DFT results

crystal, system, functional, remark, result
"Ga–Br pair (neutral atoms, isolated)", "Φ = V/VC, with VC the bare-nucleus Coulomb repulsion, lowest electronic state found", scalar-relativistic r2SCAN, not checked against measurements, screening function at r = 0.25 Å 0.176; screening function at r = 0.3 Å 0.138; screening function at r = 0.35 Å 0.106; screening function at r = 0.4 Å 0.0845; screening function at r = 0.45 Å 0.0683; screening function at r = 0.5 Å 0.0552
an isolated pair of neutral F and Ni atoms, "lowest electronic state found, the interaction energy over the bare nuclei's repulsion", scalar-relativistic r2SCAN, not checked against measurements, screening function at r = 0.125 Å 0.414; screening function at r = 0.15 Å 0.358; screening function at r = 0.2 Å 0.270; screening function at r = 0.25 Å 0.211; screening function at r = 0.3 Å 0.170; screening function at r = 0.35 Å 0.137
an isolated pair of neutral In and Pb atoms, "lowest electronic state found, the interaction energy over the bare nuclei's repulsion", scalar-relativistic r2SCAN, not checked against measurements, screening function at r = 0.9 Å 0.00847; screening function at r = 1 Å 0.00601; screening function at r = 1.1 Å 0.00427
an isolated pair of neutral Ca and Ru atoms, "lowest electronic state found, the interaction energy over the bare nuclei's repulsion", scalar-relativistic r2SCAN, not checked against measurements, screening function at r = 2 Å -0.000222
system of two uncharged Na atoms in free space, "Φ = V/VC, with VC the bare-nucleus Coulomb repulsion, lowest electronic state found", scalar-relativistic r2SCAN, not checked against measurements, screening function at r = 2.4 Å -0.000255; screening function at r = 2.6 Å -0.000598
"Zn–Y pair (neutral atoms, isolated)", "Φ = V/VC, with VC the bare-nucleus Coulomb repulsion, lowest electronic state found", scalar-relativistic r2SCAN, not checked against measurements, screening function at r = 1.2 Å 0.00392; screening function at r = 1.3 Å 0.00284; screening function at r = 1.4 Å 0.00207; screening function at r = 1.5 Å 0.00152; screening function at r = 1.6 Å 0.00112; screening function at r = 1.8 Å 0.000596
"Te–Bi pair (neutral atoms, isolated)", "Φ = V/VC, with VC the bare-nucleus Coulomb repulsion, lowest electronic state found", scalar-relativistic r2SCAN, not checked against measurements, screening function at r = 0.4 Å 0.0593; screening function at r = 0.45 Å 0.0470; screening function at r = 0.5 Å 0.0381; screening function at r = 0.6 Å 0.0258; screening function at r = 0.7 Å 0.0176; screening function at r = 0.8 Å 0.0123
"Na–Ba pair (neutral atoms, isolated)", "Φ = V/VC, with VC the bare-nucleus Coulomb repulsion, lowest electronic state found", scalar-relativistic r2SCAN, not checked against measurements, screening function at r = 0.2 Å 0.241; screening function at r = 0.25 Å 0.186; screening function at r = 0.3 Å 0.148; screening function at r = 0.35 Å 0.120; screening function at r = 0.4 Å 0.0967; screening function at r = 0.45 Å 0.0786
"Br–Sb pair (neutral atoms, isolated)", "Φ = V/VC, with VC the bare-nucleus Coulomb repulsion, lowest electronic state found", scalar-relativistic r2SCAN, not checked against measurements, screening function at r = 0.3 Å 0.123; screening function at r = 0.35 Å 0.0980; screening function at r = 0.4 Å 0.0787; screening function at r = 0.45 Å 0.0624; screening function at r = 0.5 Å 0.0503; screening function at r = 0.6 Å 0.0345
an isolated pair of neutral Ar and In atoms, "lowest electronic state found, the interaction energy over the bare nuclei's repulsion", scalar-relativistic r2SCAN, not checked against measurements, screening function at r = 1.2 Å 0.00629; screening function at r = 1.3 Å 0.00473; screening function at r = 1.4 Å 0.00354; screening function at r = 1.5 Å 0.00263; screening function at r = 1.6 Å 0.00195; screening function at r = 1.8 Å 0.00107
"Zr–Rh pair (neutral atoms, isolated)", "Φ = V/VC, with VC the bare-nucleus Coulomb repulsion, lowest electronic state found", scalar-relativistic r2SCAN, not checked against measurements; r2SCAN's free Zr atom has a configuration that isn't the lowest in CCSD(T), screening function at r = 1 Å 0.00700; screening function at r = 1.1 Å 0.00457; screening function at r = 1.2 Å 0.00294; screening function at r = 1.3 Å 0.00183; screening function at r = 1.4 Å 0.00106; screening function at r = 1.5 Å 0.000528
an isolated pair of neutral Ti and Cd atoms, "lowest electronic state found, the interaction energy over the bare nuclei's repulsion", scalar-relativistic r2SCAN, not checked against measurements; the basis may hold a barely bound electron too tightly, screening function at r = 0.25 Å 0.178
an isolated pair of neutral Ag and Sn atoms, "lowest electronic state found, the interaction energy over the bare nuclei's repulsion", scalar-relativistic r2SCAN, not checked against measurements, screening function at r = 2.4 Å -0.000118
"P–Ga pair (neutral atoms, isolated)", "Φ = V/VC, with VC the bare-nucleus Coulomb repulsion, lowest electronic state found", scalar-relativistic r2SCAN, not checked against measurements, screening function at r = 1.1 Å 0.00699; screening function at r = 1.2 Å 0.00493; screening function at r = 1.3 Å 0.00337; screening function at r = 1.4 Å 0.00218; screening function at r = 1.5 Å 0.00130; screening function at r = 1.6 Å 0.000655
"Cr–Sb pair (neutral atoms, isolated)", "Φ = V/VC, with VC the bare-nucleus Coulomb repulsion, lowest electronic state found", scalar-relativistic r2SCAN, not checked against measurements, screening function at r = 0.7 Å 0.0246; screening function at r = 0.8 Å 0.0175; screening function at r = 0.9 Å 0.0128; screening function at r = 1 Å 0.00946; screening function at r = 1.1 Å 0.00691; screening function at r = 1.2 Å 0.00494
"Li–Rh pair (neutral atoms, isolated)", "Φ = V/VC, with VC the bare-nucleus Coulomb repulsion, lowest electronic state found", scalar-relativistic r2SCAN, not checked against measurements, screening function at r = 0.35 Å 0.145; screening function at r = 0.4 Å 0.116; screening function at r = 0.45 Å 0.0937; screening function at r = 0.5 Å 0.0760; screening function at r = 0.6 Å 0.0513; screening function at r = 0.7 Å 0.0354
an isolated pair of neutral Ru and Re atoms, "lowest electronic state found, the interaction energy over the bare nuclei's repulsion", scalar-relativistic r2SCAN, "not checked against measurements; lacks spin-orbit coupling, which matters here", screening function at r = 1.1 Å 0.00313; screening function at r = 1.2 Å 0.00201; screening function at r = 1.3 Å 0.00125; screening function at r = 1.4 Å 0.000729; screening function at r = 1.5 Å 0.000386; screening function at r = 1.6 Å 0.000162
an isolated pair of neutral N and Pb atoms, "lowest electronic state found, the interaction energy over the bare nuclei's repulsion", scalar-relativistic r2SCAN, not checked against measurements, screening function at r = 0.2 Å 0.219; screening function at r = 0.25 Å 0.170; screening function at r = 0.3 Å 0.133; screening function at r = 0.35 Å 0.105; screening function at r = 0.4 Å 0.0842; screening function at r = 0.45 Å 0.0685
"P–Ru pair (neutral atoms, isolated)", "Φ = V/VC, with VC the bare-nucleus Coulomb repulsion, lowest electronic state found", scalar-relativistic r2SCAN, not checked against measurements, screening function at r = 0.5 Å 0.0644; screening function at r = 0.6 Å 0.0442; screening function at r = 0.7 Å 0.0314; screening function at r = 0.8 Å 0.0224; screening function at r = 0.9 Å 0.0156; screening function at r = 1 Å 0.0105
"N–Rb pair (neutral atoms, isolated)", "Φ = V/VC, with VC the bare-nucleus Coulomb repulsion, lowest electronic state found", scalar-relativistic r2SCAN, not checked against measurements, screening function at r = 0.15 Å 0.349; screening function at r = 0.2 Å 0.270; screening function at r = 0.25 Å 0.218; screening function at r = 0.3 Å 0.176; screening function at r = 0.35 Å 0.140; screening function at r = 0.4 Å 0.113
an isolated pair of neutral Fe and Ag atoms, "lowest electronic state found, the interaction energy over the bare nuclei's repulsion", scalar-relativistic r2SCAN, not checked against measurements, screening function at r = 0.7 Å 0.0226; screening function at r = 0.8 Å 0.0151; screening function at r = 0.9 Å 0.0104; screening function at r = 1 Å 0.00728; screening function at r = 1.1 Å 0.00515; screening function at r = 1.2 Å 0.00361
"Zr–La pair (neutral atoms, isolated)", "Φ = V/VC, with VC the bare-nucleus Coulomb repulsion, lowest electronic state found", scalar-relativistic r2SCAN, not checked against measurements; r2SCAN's free Zr atom has a configuration that isn't the lowest in CCSD(T); r2SCAN's free La atom has a configuration that isn't the lowest in CCSD(T), screening function at r = 1.1 Å 0.00583; screening function at r = 1.2 Å 0.00421; screening function at r = 1.3 Å 0.00302; screening function at r = 1.4 Å 0.00211; screening function at r = 1.5 Å 0.00145; screening function at r = 1.6 Å 0.000963
an isolated pair of neutral Mg and V atoms, "lowest electronic state found, the interaction energy over the bare nuclei's repulsion", scalar-relativistic r2SCAN, not checked against measurements; r2SCAN's free V atom has a configuration that isn't the lowest in CCSD(T), screening function at r = 0.8 Å 0.0299; screening function at r = 0.9 Å 0.0226; screening function at r = 1 Å 0.0163; screening function at r = 1.1 Å 0.0117; screening function at r = 1.2 Å 0.00837; screening function at r = 1.3 Å 0.00611
an isolated pair of neutral Mo atoms, "lowest electronic state found, the interaction energy over the bare nuclei's repulsion", scalar-relativistic r2SCAN, not checked against measurements, screening function at r = 1.3 Å 0.00173; screening function at r = 1.4 Å 0.000972; screening function at r = 1.5 Å 0.000471; screening function at r = 1.6 Å 0.000156; screening function at r = 1.8 Å -0.000126; screening function at r = 2 Å -0.000197